{"compound": "Ba3SrZr2Nb2O12", "space_group": "P-3", "method": "r²SCAN", "magnetization M [μB/atom]": 0.00}
{"compound": "HfCoAuZn", "space_group": "I-4m2", "system": "(100) surface", "method": "r²SCAN", "surface energy [J/m²]": 1.85}